Computed values

When LiHoMn₂F₈ (I422) is calculated with PBE+U, the average volume per atom is 12 Å^3/atom.